formula, space group, case, theory, remark, result, experiment
monoclinic WAlKO5, "P21/m, #11", -, DFT (r2SCAN), -, magnetic moment 0.0 μB per atom, -
AlBr3, R-3, -, "a calculation of effective masses (r²SCAN on HSE06+D3's structure, without spin-orbit coupling)", -, mean hole mass 2.69 mₑ; density-of-states mass of the electrons 1.12 mₑ; electron mass in the lightest direction 1.07 mₑ; electron mass in the heaviest direction 1.28 mₑ; electrons' distance to the next band at their edge 1.18 eV; density-of-states mass of the holes 8.17 mₑ, -
Bi2TiMoO8, C2, -, hybrid DFT (HSE06), -, calculated band gap 2.8 eV, -
tetragonal Sc2Ba3O5Te, "P4/mmm, #123", -, DFT (r2SCAN), -, calculated Kane energy of the transition across the least direct gap 0.27 eV, -
cubic CaNaBO3, "P213, #198", -, DFT (r2SCAN), -, static dielectric constant 7, -
tetragonal Cd2Pd2Ba, "I4/mmm, #139", -, DFT (r2SCAN), -, resistivity at 300 K of a square wire 8 nm wide in r2SCAN 25.6 μΩ cm, -
tetragonal AlYb2Ge2, "P4/mbm, #127", -, DFT (r2SCAN), -, magnetic moment 0.0 μB per atom, -
hexagonal CsCdCl3, P63/mmc, -, r²SCAN+rVV10, -, density 4.04 g/cm³; energy above competing phases -13 meV/atom; cohesive energy 3.07 eV/atom, "density = 3.96 g/cm³ (single crystal, measured density)"
cubic GaNiSi, "F-43m, #216", -, DFT-PBE, -, density 6.05 g/cm³; energy above competing phases 18 meV/atom; cohesive energy 4.32 eV/atom; states at Fermi level 0.32 per eV per atom, -
cubic PbCl2 (plumbous chloride), "Fm-3m, #225", -, r²SCAN with spin-orbit coupling, -, spin splitting at the valence edge in r2SCAN 0.000 meV; Rashba coefficient of the valence edge in r2SCAN 0.00 eV Å; spin splitting at the conduction edge in r2SCAN 0.000 meV; Rashba coefficient of the conduction edge in r2SCAN 0.00 eV Å; valley splitting of the valence edge in r2SCAN 0.000 meV, -
trigonal PbGeTeO6, "P312, #149", -, HSE06 with spin-orbit coupling, -, calculated band gap 3.5 eV, -
Sc3ZrSb2, I4/mmm, -, DFT (r2SCAN), the magnetic order is undecided, largest atomic moment 0.29 μB; magnetisation 0.03 T; size of the spin polarisation at Fermi level 2 %; lead of parallel spins over the best other order 0.0 meV per magnetic atom, -
monoclinic Tl3BS3, "P21/m, #11", -, r²SCAN+rVV10, -, electron effective mass 0.31 electron masses, -
LiScSe2, P3m1, -, DFT-PBEsol, -, change of the gap with temperature near 300 K at a fixed lattice -0.039 meV/K; electronic permittivity in PBEsol 7.6; static permittivity in PBEsol 17.2; mean energy of the polar phonons in PBEsol 37 meV, -
Dy2AlSi2, Immm, -, "PBEsol, quasi-harmonic to first order", -, mean linear thermal expansion at 300 K by PBEsol 10.4 10⁻⁶/K; mean linear thermal expansion from 300 to 1000 K by PBEsol 11.2 10⁻⁶/K; mean Grüneisen parameter at 300 K by PBEsol 1.51, -
KTiO2(OH), Pmma, -, DFT (r2SCAN), -, density 3.54 g/cm³; cohesive energy 5.04 eV/atom, -
CaPdGa2, Cmcm, -, DFT (r2SCAN), -, density 6.27 g/cm³; energy above competing phases 6 meV/atom; cohesive energy 3.67 eV/atom; states at Fermi level 0.42 per eV per atom, -
monoclinic CaGeP2S6, "Pc, #7", -, r²SCAN+rVV10, -, volume 22 Å³ per atom, -
ScHfCuZn, F-43m, -, DFT-PBEsol, -, formation energy -0.2 eV per atom, -
tetragonal LuRb2CsF6, "P42/n, #86", -, DFT (r2SCAN), -, formation energy -3.6 eV per atom, -
LiRh2Si, Fm-3m, -, DFT (r2SCAN), -, root-mean-square Fermi velocity 9.45 10⁵ m/s, -
triclinic TaTlBr5Cl3, "P-1, #2", -, r²SCAN+rVV10, -, density 5.08 g/cm³; energy above competing phases 30 meV/atom; cohesive energy 3.25 eV/atom, -
cubic KPaF6 (potassium hexafluoroprotactinate(V)), "Fm-3m, #225", -, DFT-PBEsol, -, density 3.00 g/cm³, -
CaZn(SCN)4, P-1, -, DFT (r2SCAN), -, volume 20 Å³ per atom, -
hexagonal WZn3N4, "P63mc, #186", temperature: 300, Boltzmann equation in r²SCAN, -, "mean lattice thermal conductivity in r2SCAN at 300 K 38.3 W/(m K); lattice thermal conductivity in its worst direction at 300 K by the Boltzmann equation in r2SCAN 34.66 W/(m K); ratio of the best direction's lattice thermal conductivity to the worst's at 300 K by the Boltzmann equation in r2SCAN 1.31; mean width of the phonons, as a share of their frequency, at 300 K by the Boltzmann equation in r2SCAN 0.5 %; share of the lattice thermal conductivity that is tunnelling between modes at 300 K by the Boltzmann equation in r2SCAN 1 %", -
tetragonal CoScBC, "P4/nmm, #129", -, DFT (r2SCAN), -, largest atomic moment 1.34 μB; magnetisation 0.00 T; size of the spin polarisation at Fermi level 0.0 %; lead of parallel spins over the best other order -21.2 meV per magnetic atom, -
hexagonal BeCa2As2, "P-6m2, #187", -, r²SCAN+rVV10, -, magnetic moment 0.0 μB per atom, -
YbBiSb, Cmcm, -, DFT-PBE, -, density 9.65 g/cm³; energy above competing phases 19 meV/atom; cohesive energy 2.89 eV/atom; states at Fermi level 0.57 per eV per atom, -
rhombohedral ZnLuAsO, "R-3m, #166", -, DFT (r2SCAN), -, bulk modulus 103 GPa, -
orthorhombic AlC2N3Te, "Pmmn, #59", -, "r²SCAN, of the electrons alone, at long wavelengths", -, birefringence 0.486; refractive index 2.046, -
monoclinic Tl3Na, "P2/m, #10", -, DFT (r2SCAN), -, calculated band gap 0.0 eV, -
monoclinic Be2CaCl6, "C2/c, #15", -, r²SCAN+rVV10, -, formation energy -2.0 eV per atom, -